Calculated properties

We ran transition-state theory on r²SCAN+rVV10 (no better than guessing on published processes) on the initial uptake of HfCl4 after the inhibitor bis(dimethylamino)dimethylsilane (100 Pa; a full layer wherever it stays) on clean ruthenium (0001) versus OH-terminated amorphous HfO2 (6.7 OH/nm²) (P_prec = 10 Pa) (remark: this method missed its lab check on sticking probabilities; first steps on ideal surfaces, not a film's selectivity; one patch of a glass that a learned potential made; this approach missed its lab check on selectivity; uptake on HfO2 may be too high; uptake on Ru(0001) may be too high) and found that its orders of magnitude by which uptake on Ru(0001) is faster than on HfO2 at 150 °C is -0.2.